First-principles data

monoclinic (P21/c) ZrO2 with N on 3.12% of the anion sites and compensating vacancies on 1.56% of the O sites, clamped to the polar phase's (111) plane at -2% biaxial strain, in its own lowest orientation, Zr32O61N2 cell by r2SCAN+rVV10 (remark: the monoclinic phase is strongly distorted) => average bond distance of N to its bonded neighbors 2.132 angstrom